We ran r2SCAN meta-GGA on an H atom (neighbours Ga at 1.66 Å (which has 3 O), Zn at 1.75 Å (3 O); nearest O at 2.65 and 2.68 Å) at an O vacancy holding one H (charge 0; as H on metal; the missing O was bonded to 1 In, 1 Ga and 2 Zn; nearest metals Ga at 1.9 Å, Zn at 2.0 Å, In at 2.2 Å, Zn at 2.7 Å and Ga at 3.5 Å) in amorphous InGaZnO4 of low density (5.53 g/cm³) (remark: not checked against measurements; a learned potential made the glass; it may ionize in a larger cell; this form is never the stable one in HSE06) and found that its ¹H Fermi contact hyperfine coupling is 33.4 MHz, its smallest-magnitude principal value of the ¹H hyperfine tensor is 28.4 MHz, its ¹H hyperfine coupling tensor principal component (intermediate in magnitude) is 29.3 MHz and its ¹H hyperfine coupling tensor principal component (largest in magnitude) is 42.3 MHz. When tungsten diffusion via vacancies in cubic AlNi (space group Pm-3m, cubic) (on Al's site, paired with a vacancy of Al, rich limits set by the pure elements or spontaneous vacancies, ignoring other compounds) is calculated with PBEsol on r2SCAN geometries (remark: the same calculation in r2SCAN missed its lab check; diffusion in real samples may be far faster), the Ni-rich activation energy for diffusion via equilibrium vacancies is 3.20 eV and the Al-rich activation energy for diffusion via equilibrium vacancies is 4.32 eV. When the reaction TiCpCl3* → Ti(cyclo[CCHCHCHCH])Cl3* + H* on Al-terminated Al3Ti(110) is calculated with optB88-vdW//rev-vdW-DF2 (remark: the same calculation in rev-vdW-DF2 missed its lab check), the activation energy (Ea) relative to the adsorbed reactant state is 1.14 eV and the transition-state level on the energy profile, with the gas-phase reactant as zero is 0.07 eV. We ran r2SCAN+rVV10 on hydroxylated β-Ga2O3(010) (initially 5.8 terminal and 5.8 bridging OH/nm²) with 11.6 OH/nm² replaced by F (1.37 nm² cell) (remark: a rebuilt layer, which a real surface needn't reach) and found that its valence band maximum of the slab's upper half relative to vacuum is -9.56 eV and its conduction band edge of the slab's upper half on the absolute (vacuum) scale is -6.11 eV. When the gas-phase dissociative ionization e⁻ + NiO(OH) → Ni(OH) + O⁺ + 2 e⁻ is calculated with PBE0-D3(BJ)//ωB97X-D3(BJ) (remark: not checked against measurements), the thermodynamic threshold (T = 0 K) is 17.68 eV. When free-standing α-Al2O3 in the corundum structure (R-3c, (11-20) slab, thickness = 8 cation layers) (indexed on a 4.8 × 4.8 × 13.0 Å cell, bare) is calculated with one-shot HSE06 on r2SCAN+rVV10 orbitals and geometries (remark: not checked against measurements), the γ_surf (mean of both faces) is 2.12 J/m2 and the energy relative to the bulk α (corundum, R-3c) phase is 294.7 meV per cation. We ran r2SCAN meta-GGA on an O atom (bonded to 2 Ga and 1 Zn; 2.97 Å from the defect) at an O vacancy holding one H (charge +1; as H on metal; the missing O was bonded to 3 Ga; nearest metals Ga at 1.8 Å, Ga at 2.0 Å, Ga at 2.3 Å, Zn at 3.2 Å and Ga at 3.3 Å) in amorphous Ga-Zn oxide (Ga:Zn = 2:1) (remark: such values missed their lab check; a learned potential made the glass) and found that its ¹⁷O C_Q is 5.92 MHz and its electric-field-gradient (EFG) asymmetry η is 0.55. We ran HSE06 hybrid DFT on interstitial C next to interstitial F in diamond cubic Si (space group Fd-3m) (charge 0, spin 1/2, about Cs symmetry, nucleus: Si with 4 Si at 2.30 to 2.37 Å, 3.4 Å from the atom with the most spin, mean of 2 alike) (remark: sensitive to the k-mesh; the isotropic part lacks core polarization) and found that its A_iso(²⁹Si) is -38.7 MHz and its anisotropic part b of the silicon-29 hyperfine interaction (where A∥ = a + 2b) is -6.49 MHz. We ran PBEsol (partly with r2SCAN force constants) + T-matrix and Boltzmann transport on a Ga_B center in zinc blende BP (space group F-43m, cubic) (neutral, 1e20 defects/cm³) (remark: the same calculation in r2SCAN missed its lab check) and found that its mean phonon-defect scattering rate τ⁻¹ at 1.5 THz from the mass perturbation VM alone is 0.15 ns⁻¹, its mean phonon-defect scattering rate τ⁻¹ at 2 THz from the mass perturbation VM alone is 0.55 ns⁻¹, its mean phonon-defect scattering rate τ⁻¹ at 3 THz from the mass perturbation VM alone is 4.1 ns⁻¹, its mean phonon-defect scattering rate τ⁻¹ at 4 THz from the mass perturbation VM alone is 26 ns⁻¹, its mean phonon-defect scattering rate τ⁻¹ at 6 THz from the mass perturbation VM alone is 190 ns⁻¹ and its mean phonon-defect scattering rate τ⁻¹ at 8 THz from the mass perturbation VM alone is 74 ns⁻¹. We ran r2SCAN ΔSCF on an O atom (neighbours Ga at 1.85 Å (which has 4 O), Ga at 1.86 Å (4 O), Zn at 2.22 Å (4 O), Zn at 2.24 Å (4 O); 2.52 Å from the defect) at an O vacancy holding one H (charge +1; as H on metal; the missing O was bonded to 1 Ga and 3 Zn; nearest metals Ga at 1.7 Å, Zn at 2.1 Å, Zn at 2.1 Å, Zn at 2.3 Å and Ga at 3.0 Å) in amorphous oxide with a metal composition of In:Ga:Zn = 1:3:2 (remark: not checked against measurements; a learned potential made the glass; without the cell's charged background, about 0.2 eV higher per unit of positive charge) and found that its EB(O 1s) − ⟨EB(O 1s, defect-free film)⟩ is 0.61 eV. When a Va_Al center in orthorhombic Al3Ni5 (space group Cmmm, orthorhombic) (site of multiplicity 4 and symmetry m2m, with the a axis shorter than b) is calculated with PBEsol + dilute-defect thermodynamics with r2SCAN vibrations (remark: the same calculation in r2SCAN missed its lab check on diffusion in compounds), the lg cd at thermal equilibrium, 400 °C, stoichiometric material, cd per lattice site is -15.4, the log10 ceq (per lattice site) at 400 °C, Al-rich by 0.2 at.% is -16.2 and the log10 ceq (per lattice site) at 400 °C, Ni-rich by 0.2 at.% is -14.6. We ran r2SCAN+rVV10 on the reaction CH3* + H* → CH4(g) (recombinative desorption) at the two atoms of one dimer (Ge-CH3 and Ge-H) on Si(001)-(2×1) with all other surface sites capped by H (2.36 nm² cell) (remark: not checked against measurements) and found that its energy change of reaction, final state = separated products is 1.18 eV, its ΔE(ads. products), pre-desorption reaction energy is 1.00 eV and its E_des of the gaseous product is 0.18 eV. We ran r2SCAN+rVV10 on a single Cu adatom at a close-packed step on Cu(100) with 50% Sn in the edge row, at every other site (remark: this method missed its lab check on metal adatoms; the added element's arrangement is assumed; one such structure, met by chance) and found that its E_ads (free-atom reference) after it has entered or rearranged the surface is -3.923 eV. When the reaction O-H* + Hf(MeCp)2Me(OMe) → O-Hf(MeCp)2(OMe)* + CH4 (Hf(MeCp)2Me(OMe) = methoxo(methyl)bis(methylcyclopentadienyl)hafnium) at a full inhibitor layer of acetic acid (bound by AcOH + OH* → C2H3O2* + H2O; 3.4 per nm²) on OH-terminated amorphous SiO2 (4.1 OH nm⁻²) (1.45 nm² cell, gas at 10 Pa) is calculated with transition-state theory on r2SCAN+rVV10 (remark: not checked against measurements; a spectator ligand has slipped on or left its metal; one patch of a glass that a learned potential made; the slab has a lower form; with estimated vibrations), the log10 of the site-normalised net rate (s⁻¹) at 150 °C, parallel reactions not considered is -13.3, the log10 of the site-normalised net rate (s⁻¹) at 250 °C, parallel reactions not considered is -11.5 and the log10 of the site-normalised net rate (s⁻¹) at 350 °C, parallel reactions not considered is -10.2. When the model's 36 Ti atoms bonded to six N in the electrode in a stack of (010)-oriented monoclinic ZrO2 between two (001)-oriented TiN electrodes with O added at an areal density of 5.5 nm⁻² is calculated with PBEsol on r2SCAN geometries (remark: atoms' shifts narrowly missed their lab check; one small model of the interface), the average Ti 2p core-level shift in the initial-state approximation, relative to the mean binding energy inside the electrode is 0.10 eV, the lowest Ti 2p binding energy shift without final-state screening, with zero at the mean line in the electrode interior is -0.05 eV and the highest Ti 2p binding energy shift in the initial-state approximation, relative to the average binding energy in the electrode interior is 0.24 eV. We ran r2SCAN+rVV10//rev-vdW-DF2 on splitting of Rh(CH2CHCH2)(CO)2* into co-products Rh(CO)2* and CH2CHCH2* on the (211) face of rhodium (remark: the same calculation in rev-vdW-DF2 missed its lab check; an earlier saddle may be higher; the slab's lower magnetic state isn't used) and found that its activation energy (Ea) relative to the adsorbed reactant state is 0.09 eV and its transition-state level on the energy profile, with the gas-phase reactant as zero is -4.81 eV.